Crystal; Symmetry; Functional; Volume [Å^3/atom]
LaZnSb2; P4/nmm; LDA; 24.9